Simulation summary

Crystal & Case & Theory & Remark & Result \\
\hline
bare RuAl (110) substrate & Cl atom (in Cl4Mo; bonded to Mo, and to Al and Ru of the surface) of reacted MoCl5 (split into Cl4Mo (on Al and Ru) and Cl (on Al and Ru)), surface coverage 1.00 nm⁻² & RPBE ΔSCF on r2SCAN+rVV10 geometries & not checked against measurements; other products may be lower & chemical shift of the chlorine 2p3/2 binding energy relative to chlorine bonded to hydrogen in HCl vapour, corrected by adding the work function of the adsorbate-free surface -4.01 eV \\
H diffusion toward the bulk at the Cu(111) surface & the most weakly bound atom of an adsorbed layer of 15.8 H atoms/nm² (8 per cell), with the others left on the surface, from its most stable site up to 2.15 Å deep to that 2.15 to 4.3 Å deep, no tunneling & r2SCAN+rVV10 + harmonic transition-state theory on rescaled rev-vdW-DF2 geometries and vibrations & not checked against measurements; metastable, as a structure with another adatom moved lies lower; the saddle leads to a state with another adatom moved & log₁₀(k/s⁻¹) at 200 °C 10.4; log₁₀(k/s⁻¹) at 300 °C 10.8; log₁₀(k/s⁻¹) at 400 °C 11.2 \\
single interstitial Na atom in a-Nb$_{2}$O$_{5}$ & Fermi level in the centre of the gap & r2SCAN+rVV10 on r2SCAN geometries & not checked against measurements; a learned potential made the glass & preferred charge state 1 e \\
a-Si$_{3}$N$_{4}$ slab terminated by NH$_{2}$ (4.3 nm⁻²) and NH (4.3 nm⁻²) & reaction Ru(C6H6)(chd) → Ru(C6H6)* + chd (Ru(C6H6)(chd) = (benzene)(1,3-cyclohexadiene)ruthenium) at a full inhibitor layer of acetic acid (bound by AcOH + NH2* → C2H3O2* + NH3; 4.3 per nm²), lateral cell area: 1.16 nm² & HSE06-D3(BJ)//r2SCAN+rVV10 & not checked against measurements; its edge-sharing tetrahedra may be unusually reactive; one patch of a glass that a learned potential made; the slab has a lower form & reaction energy between isolated reactants and isolated products 2.59 eV \\